Formula; Space group; Method; Heat of formation [eV atom⁻¹]
CuVO₂; C2/m; r²SCAN+U; -1.80